Simulation summary

crystal & system & functional & remark & net s spin on the atom (in its PAW sphere) [electrons] & net p spin on the atom (in its PAW sphere) [electrons] & net d spin on the atom (in its PAW sphere) [electrons] \\
\hline
low-density amorphous structure of InGaZnO$_4$ at 5.24 grams per cubic centimetre & Zn atom (neighbours O at 1.90, 1.99 and 2.12 Å; nearest metal In at 2.96 Å; 2.27 Å from the defect) at an O vacancy (charge +1; the missing O was bonded to 1 In and 3 Zn; nearest metals In at 1.9 Å, Zn at 2.3 Å, Zn at 2.3 Å, Zn at 2.5 Å and Ga at 3.8 Å) & HSE06 on r2SCAN geometries & a learned potential made the glass; this form is never the stable one in HSE06 & 0.023 & 0.016 & 0.011 \\